DFT results

compound, symmetry, system, method, result
diamond-cubic Ge, Fd-3m, "(N_Ge–Si_Ge) defect complex, +1 charge state, lattice parameters fixed at experimental values", r²SCAN, mean Bader charge per atom for 3 Ge atoms lying 2.7 Å from the defect center 0.34 e; mean Bader charge per atom for 3 Ge atoms lying 3.0 Å from the defect center -0.06 e; mean Bader charge per atom for 6 Ge atoms lying 4.1 Å from the defect center -0.01 e; mean Bader charge per atom for 3 Ge atoms lying 4.8 Å from the defect center 0.00 e
IrSi, Pnma, Ge on Ir's site, r²SCAN, Bader charge on Ge 0.32 e; local magnetic moment on Ge 0 Bohr magnetons; Ω_rel 5.8 Å³; d_min(Ge-Si) 2.51 angstrom; d_min(Ge-Ir) 2.60 angstrom